Calculated properties

compound	symmetry	theory	result
Ta3SiN2	P63/mmc	r²SCAN	degree of current spin polarization (negative when minority-spin dominated) 0.00 %; smallest principal value of the plasma frequency tensor 3.69 eV; maximum plasma frequency over all directions 5.04 eV; product of bulk resistivity and electron mean free path 11.8 10⁻¹⁶ Ω m²; product of bulk resistivity and mean free path along the most favourable axis 10.2 10⁻¹⁶ Ω m²; worst-axis ρλ product 17.2 10⁻¹⁶ Ω m²
La₃Bi₂Se	P-3m1, no. 164	r²SCAN	degree of current spin polarization (negative when minority-spin dominated) 0.00 %; smallest principal value of the plasma frequency tensor 2.10 eV; maximum plasma frequency over all directions 3.07 eV; product of bulk resistivity and electron mean free path 34.5 10⁻¹⁶ Ω m²; product of bulk resistivity and mean free path along the most favourable axis 28.6 10⁻¹⁶ Ω m²; worst-axis ρλ product 58.3 10⁻¹⁶ Ω m²
shandite-type Rh₃Pb₂S₂	-	r²SCAN	degree of current spin polarization (negative when minority-spin dominated) 0.00 %; smallest principal value of the plasma frequency tensor 2.55 eV; maximum plasma frequency over all directions 2.80 eV; product of bulk resistivity and electron mean free path 23.2 10⁻¹⁶ Ω m²; product of bulk resistivity and mean free path along the most favourable axis 21.6 10⁻¹⁶ Ω m²; worst-axis ρλ product 27.5 10⁻¹⁶ Ω m²
LiHf3Se6	P-31m	r2SCAN+rVV10	degree of current spin polarization (negative when minority-spin dominated) 0.00 %; rms group velocity of electrons at the Fermi energy 4.79 10⁵ m/s; smallest principal value of the plasma frequency tensor 0.94 eV; product of bulk resistivity and electron mean free path 32.8 10⁻¹⁶ Ω m²; product of bulk resistivity and mean free path along the most favourable axis 22.9 10⁻¹⁶ Ω m²; worst-axis ρλ product 241.6 10⁻¹⁶ Ω m²
KNb₄O₆	P4/mmm, no. 123	r²SCAN	degree of current spin polarization (negative when minority-spin dominated) 0.00 %; smallest principal value of the plasma frequency tensor 3.48 eV; maximum plasma frequency over all directions 3.52 eV; product of bulk resistivity and electron mean free path 20.0 10⁻¹⁶ Ω m²; product of bulk resistivity and mean free path along the most favourable axis 19.6 10⁻¹⁶ Ω m²; worst-axis ρλ product 20.2 10⁻¹⁶ Ω m²
Tl2Sb3Te6	R-3m	r2SCAN+rVV10	degree of current spin polarization (negative when minority-spin dominated) 0.00 %; rms group velocity of electrons at the Fermi energy 3.56 10⁵ m/s; smallest principal value of the plasma frequency tensor 2.02 eV; product of bulk resistivity and electron mean free path 36.4 10⁻¹⁶ Ω m²; product of bulk resistivity and mean free path along the most favourable axis 32.9 10⁻¹⁶ Ω m²; worst-axis ρλ product 46.5 10⁻¹⁶ Ω m²
ZrAs₂ (zirconium diarsenide)	Pnma, no. 62	r²SCAN	degree of current spin polarization (negative when minority-spin dominated) 0.00 %; smallest principal value of the plasma frequency tensor 1.14 eV; maximum plasma frequency over all directions 2.09 eV; product of bulk resistivity and electron mean free path 76.5 10⁻¹⁶ Ω m²; product of bulk resistivity and mean free path along the most favourable axis 49.5 10⁻¹⁶ Ω m²; worst-axis ρλ product 155.7 10⁻¹⁶ Ω m²
MgAu₂	I4/mmm, no. 139	r2SCAN+rVV10	degree of current spin polarization (negative when minority-spin dominated) 0.00 %; rms group velocity of electrons at the Fermi energy 12.45 10⁵ m/s; smallest principal value of the plasma frequency tensor 7.90 eV; product of bulk resistivity and electron mean free path 9.3 10⁻¹⁶ Ω m²; product of bulk resistivity and mean free path along the most favourable axis 8.2 10⁻¹⁶ Ω m²; worst-axis ρλ product 9.9 10⁻¹⁶ Ω m²
Nb5Te4	I4/m	r²SCAN	degree of current spin polarization (negative when minority-spin dominated) 0.00 %; smallest principal value of the plasma frequency tensor 2.47 eV; maximum plasma frequency over all directions 3.16 eV; product of bulk resistivity and electron mean free path 24.3 10⁻¹⁶ Ω m²; product of bulk resistivity and mean free path along the most favourable axis 16.6 10⁻¹⁶ Ω m²; worst-axis ρλ product 31.7 10⁻¹⁶ Ω m²
hexagonal niobium diboride	-	r²SCAN	degree of current spin polarization (negative when minority-spin dominated) 0.00 %; smallest principal value of the plasma frequency tensor 8.59 eV; maximum plasma frequency over all directions 8.88 eV; product of bulk resistivity and electron mean free path 6.1 10⁻¹⁶ Ω m²; product of bulk resistivity and mean free path along the most favourable axis 5.9 10⁻¹⁶ Ω m²; worst-axis ρλ product 6.2 10⁻¹⁶ Ω m²
TaN	P-62m	r²SCAN	degree of current spin polarization (negative when minority-spin dominated) 0.00 %; smallest principal value of the plasma frequency tensor 3.21 eV; maximum plasma frequency over all directions 3.26 eV; product of bulk resistivity and electron mean free path 36.2 10⁻¹⁶ Ω m²; product of bulk resistivity and mean free path along the most favourable axis 34.8 10⁻¹⁶ Ω m²; worst-axis ρλ product 39.5 10⁻¹⁶ Ω m²
HfZr₂O	Pnna, no. 52	r²SCAN	degree of current spin polarization (negative when minority-spin dominated) 0.00 %; smallest principal value of the plasma frequency tensor 1.46 eV; maximum plasma frequency over all directions 4.29 eV; product of bulk resistivity and electron mean free path 22.8 10⁻¹⁶ Ω m²; product of bulk resistivity and mean free path along the most favourable axis 10.6 10⁻¹⁶ Ω m²; worst-axis ρλ product 69.1 10⁻¹⁶ Ω m²
Zr₅Ge₂Bi₂	Cmce, no. 64	r2SCAN+rVV10	degree of current spin polarization (negative when minority-spin dominated) 0.00 %; rms group velocity of electrons at the Fermi energy 2.25 10⁵ m/s; smallest principal value of the plasma frequency tensor 1.82 eV; product of bulk resistivity and electron mean free path 33.4 10⁻¹⁶ Ω m²; product of bulk resistivity and mean free path along the most favourable axis 29.2 10⁻¹⁶ Ω m²; worst-axis ρλ product 39.2 10⁻¹⁶ Ω m²
Ca₄S₃	I-43d, no. 220	r2SCAN+rVV10	degree of current spin polarization (negative when minority-spin dominated) 100 %; rms group velocity of electrons at the Fermi energy 2.21 10⁵ m/s; smallest principal value of the plasma frequency tensor 1.58 eV; product of bulk resistivity and electron mean free path 47.9 10⁻¹⁶ Ω m²; product of bulk resistivity and mean free path along the most favourable axis 47.9 10⁻¹⁶ Ω m²; worst-axis ρλ product 47.9 10⁻¹⁶ Ω m²
Cr3Si-type triniobium aluminide	-	r²SCAN	degree of current spin polarization (negative when minority-spin dominated) 0.00 %; smallest principal value of the plasma frequency tensor 4.36 eV; maximum plasma frequency over all directions 4.36 eV; product of bulk resistivity and electron mean free path 7.7 10⁻¹⁶ Ω m²; product of bulk resistivity and mean free path along the most favourable axis 7.7 10⁻¹⁶ Ω m²; worst-axis ρλ product 7.7 10⁻¹⁶ Ω m²
WTe₂ (tungsten(IV) telluride)	Pmn2₁, no. 31	r²SCAN	degree of current spin polarization (negative when minority-spin dominated) 0.00 %; smallest principal value of the plasma frequency tensor 0.63 eV; maximum plasma frequency over all directions 1.12 eV; product of bulk resistivity and electron mean free path 160.5 10⁻¹⁶ Ω m²; product of bulk resistivity and mean free path along the most favourable axis 116.0 10⁻¹⁶ Ω m²; worst-axis ρλ product 307.2 10⁻¹⁶ Ω m²
WNi₂	Immm, no. 71	r²SCAN	degree of current spin polarization (negative when minority-spin dominated) 0.00 %; smallest principal value of the plasma frequency tensor 3.70 eV; maximum plasma frequency over all directions 6.99 eV; product of bulk resistivity and electron mean free path 9.1 10⁻¹⁶ Ω m²; product of bulk resistivity and mean free path along the most favourable axis 5.8 10⁻¹⁶ Ω m²; worst-axis ρλ product 16.6 10⁻¹⁶ Ω m²
pyrite-type palladium diantimonide	-	r2SCAN+rVV10	degree of current spin polarization (negative when minority-spin dominated) 0.00 %; rms group velocity of electrons at the Fermi energy 4.96 10⁵ m/s; smallest principal value of the plasma frequency tensor 2.85 eV; product of bulk resistivity and electron mean free path 31.4 10⁻¹⁶ Ω m²; product of bulk resistivity and mean free path along the most favourable axis 31.4 10⁻¹⁶ Ω m²; worst-axis ρλ product 31.4 10⁻¹⁶ Ω m²
ScNi₄Sn	F-43m, no. 216	r²SCAN	degree of current spin polarization (negative when minority-spin dominated) 0.00 %; smallest principal value of the plasma frequency tensor 2.97 eV; maximum plasma frequency over all directions 2.97 eV; product of bulk resistivity and electron mean free path 15.6 10⁻¹⁶ Ω m²; product of bulk resistivity and mean free path along the most favourable axis 15.6 10⁻¹⁶ Ω m²; worst-axis ρλ product 15.6 10⁻¹⁶ Ω m²
Sr₃Pt₂	R-3, no. 148	r2SCAN+rVV10	degree of current spin polarization (negative when minority-spin dominated) 0.00 %; rms group velocity of electrons at the Fermi energy 3.57 10⁵ m/s; smallest principal value of the plasma frequency tensor 1.91 eV; product of bulk resistivity and electron mean free path 41.6 10⁻¹⁶ Ω m²; product of bulk resistivity and mean free path along the most favourable axis 32.8 10⁻¹⁶ Ω m²; worst-axis ρλ product 48.1 10⁻¹⁶ Ω m²
CdI2-type zirconium(IV) telluride	-	r²SCAN	degree of current spin polarization (negative when minority-spin dominated) 0.00 %; smallest principal value of the plasma frequency tensor 1.42 eV; maximum plasma frequency over all directions 2.54 eV; product of bulk resistivity and electron mean free path 50.8 10⁻¹⁶ Ω m²; product of bulk resistivity and mean free path along the most favourable axis 40.3 10⁻¹⁶ Ω m²; worst-axis ρλ product 106.1 10⁻¹⁶ Ω m²
Hf2Al	I4/mcm	r²SCAN	degree of current spin polarization (negative when minority-spin dominated) 0.00 %; smallest principal value of the plasma frequency tensor 2.99 eV; maximum plasma frequency over all directions 4.67 eV; product of bulk resistivity and electron mean free path 13.8 10⁻¹⁶ Ω m²; product of bulk resistivity and mean free path along the most favourable axis 9.1 10⁻¹⁶ Ω m²; worst-axis ρλ product 18.8 10⁻¹⁶ Ω m²
Pt₂CuAl	P4/mmm, no. 123	r²SCAN	degree of current spin polarization (negative when minority-spin dominated) 0.00 %; smallest principal value of the plasma frequency tensor 3.79 eV; maximum plasma frequency over all directions 5.18 eV; product of bulk resistivity and electron mean free path 20.5 10⁻¹⁶ Ω m²; product of bulk resistivity and mean free path along the most favourable axis 15.5 10⁻¹⁶ Ω m²; worst-axis ρλ product 24.5 10⁻¹⁶ Ω m²
Ag₂TeSe₂	C2/m, no. 12	r2SCAN+rVV10	degree of current spin polarization (negative when minority-spin dominated) 0.00 %; rms group velocity of electrons at the Fermi energy 6.61 10⁵ m/s; smallest principal value of the plasma frequency tensor 1.92 eV; product of bulk resistivity and electron mean free path 34.3 10⁻¹⁶ Ω m²; product of bulk resistivity and mean free path along the most favourable axis 25.7 10⁻¹⁶ Ω m²; worst-axis ρλ product 71.5 10⁻¹⁶ Ω m²